{"formula": "cadmium monoantimonide", "sg": "Fm-3m, No. 225", "xc": "DFT (PBE)", "density of states within about 0.2 eV of the Fermi energy [states/eV per atom]": 0.567, "average electron speed at the Fermi level [10⁵ m/s]": 10.24}
{"formula": "beta-tritin tetranitride", "xc": "DFT (PBEsol)", "remark": "doubtful", "enthalpy of formation [eV/atom]": 0.22}